tetragonal BaCaMgAu2 in I-4m2, #119 was studied in OFR2, where its N(E) within ~0.4 eV of EF equals 0.628 states/eV per atom.

The Li(Cu) defect in tetragonal Ni2CuZn5 in I4/mmm, #139 (1-in-4 replacement) was studied in GGA-PBEsol, where its N(E) within ~0.4 eV of EF equals 0.393 states/eV per atom.

Ce2Co3IrB4C2 in C222 was studied in r²SCAN, where its N(E) within ~0.4 eV of EF equals 0.773 states/eV per atom and its excess enthalpy over a mechanical mixture of I4/mmm CeIr2B2C and I4/mmm CeCo2B2C equals -3.011 meV atom⁻¹.

Within r²SCAN, Ni5PdSi3 in Amm2 is found to have a N(E) within ~0.4 eV of EF of 0.333 states/eV per atom.

Within GGA-PBEsol, Sc substituting for Y in YCuSi in P63/mmc (1 in 8) is found to have a N(E) within ~0.4 eV of EF of 0.452 states/eV per atom.

Within r²SCAN, the V(Sc)^0 defect in tetragonal ScTi3As2 in I4mm, #107 (30 atoms/cell) is found to have a N(E) within ~0.4 eV of EF of 0.903 states/eV per atom.

Within rev-vdW-DF2, the Se(Te)^0 defect in monoclinic Sn3TeSe3 in P21/m, #11 (28 atoms/cell) is found to have a N(E) within ~0.4 eV of EF of 0.372 states/eV per atom.

The Pt(Rh) defect in tetragonal Ca2RhNiGe2 in P-4m2, #115 (1-in-4 replacement) was studied in r²SCAN, where its N(E) within ~0.4 eV of EF equals 0.737 states/eV per atom.

The Co(Ni) defect (next to 1 Ti and 7 Zn) in trigonal TiNi3Zn2 in P-3m1, #164 (with 4.17% cobalt) was studied in HSE03, where its N(E) within ~0.4 eV of EF equals 0.552 states/eV per atom.

Within r²SCAN, the Al(Au) defect in cubic gold in Im-3m, #229 (1-in-32 replacement) is found to have a N(E) within ~0.4 eV of EF of 0.278 states/eV per atom.

Within vdW-DF2, triclinic Li2IrI3Br3 in P1, #1 is found to have a N(E) within ~0.4 eV of EF of 0.785 states/eV per atom and an excess enthalpy over a mechanical mixture of P-31m Li2IrBr6 and P-31m Li2IrI6 of -0.72 meV atom⁻¹.

Within GGA-PBEsol, monoclinic Sc4Ir2CuAgAl8 in Cm, #8 is found to have a N(E) within ~0.4 eV of EF of 0.452 states/eV per atom and an excess enthalpy over a mechanical mixture of Amm2 Sc2IrCuAl4 and Amm2 Sc2IrAgAl4 of -2.137 meV atom⁻¹.

orthorhombic Rh4Pd in Immm, #71 was studied in HSEsol (remark: doubtful: a missing or small moment may come from starting with too little spin, or none), where its N(E) within ~0.4 eV of EF equals 0.972 states/eV per atom.

The Ga(Nb) defect in D022 NbPd3 in I4/mmm, #139 (1-in-9 replacement) was studied in HSE, where its N(E) within ~0.4 eV of EF equals 0.338 states/eV per atom.

Within HSE, monoclinic Hf3Pd4Ge2Si2 in C2/m, #12 is found to have a N(E) within ~0.4 eV of EF of 0.227 states/eV per atom.

A neutral Sc interstitial in Sc8RuCu2 in P-1 (33-atom cell) was studied in BEEF-vdW, where its N(E) within ~0.4 eV of EF equals 0.948 states/eV per atom.

Within HSE, a neutral Rb interstitial in Rb2CrF6 in Fm-3m (36-atom cell) is found to have a N(E) within ~0.4 eV of EF of 0.109 states/eV per atom, a spin polarization ratio near the Fermi energy of 100 %, a total spin magnetic moment of the cell of 9 μ_B and a maximum local spin moment of 2.333 μ_B.

Within LAK, cubic Hf4Ru7Si6 in Im-3m, #229 is found to have a N(E) within ~0.4 eV of EF of 0.501 states/eV per atom.

A neutral Ba interstitial in Ba2Pd3AgSb4 in P-4m2 (30-atom cell) was studied in optB88-vdW, where its N(E) within ~0.4 eV of EF equals 0.439 states/eV per atom.

Within GGA-PBEsol, V3Mo3Sn2 in R32 is found to have a N(E) within ~0.4 eV of EF of 0.570 states/eV per atom.

The Cu(Mo) defect in α-molybdenum diboride (with 12.5% copper) was studied in HSE12, where its N(E) within ~0.4 eV of EF equals 0.286 states/eV per atom.

Within r²SCAN, cubic ordered PtSe0.25S0.75 in Pm-3m, #221 is found to have a N(E) within ~0.4 eV of EF of 0.457 states/eV per atom, a G_Hill of 39.91 GPa, a Hill-averaged Young's modulus of 110.6 GPa, a VRH Poisson's ratio of 0.385, a longitudinal wave velocity of the polycrystalline aggregate of 4.206 km/s and a transverse acoustic velocity vT in polycrystalline form of 1.817 km/s.

Within v2-sregTM, As substituting for Se (next to 1 Mo and 2 Ti) in a sheet of TiMoSe4 (6.25% As) is found to have a N(E) within ~0.4 eV of EF of 0.560 states/eV per atom.

Within r²SCAN, the V(Cu)^0 defect in cubic Ir7Cu in Fm-3m, #225 (32 atoms/cell) is found to have a N(E) within ~0.4 eV of EF of 1.111 states/eV per atom.